First-principles data

Q: What does r2SCAN+rVV10 give for the reaction N-H* + Ta(NtBu)(NMe2)3 → N-Ta(NtBu)(NMe2)2* + HNMe2 (first ligand exchange) on β-Si3N4(0001) terminated with 6.0 NH2 and 6.0 NH groups per nm² (1.50 nm² cell) (remark: this method missed its lab check on barriers)?
A: The Ea (from the adsorbed state) is 0.71 eV, the saddle-point energy relative to the reactant asymptote is -0.21 eV, the reverse barrier height measured from the adsorbed product state is 0.61 eV and the largest energy rise from any state to any later state along the reaction coordinate, including product desorption is 0.71 eV.